Q: What does r²SCAN + T-matrix and Boltzmann transport give for the Au_i defect in diamond-cubic germanium (Fd-3m, no. 227) (defects of charge +1, ignoring scattering from mobile carriers) (remark: this method missed its lab check on dopants that give free carriers; rough, as an atom is too loosely held to be harmonic)?
A: The lattice thermal conductivity at 300 K (1e17 defects/cm³) is 60.1 W/(m K), the lattice thermal conductivity at 300 K (1e18 defects/cm³) is 57.7 W/(m K), the lattice thermal conductivity at 300 K (1e19 defects/cm³) is 46.7 W/(m K) and the lattice thermal conductivity at 300 K (1e20 defects/cm³) is 25.2 W/(m K).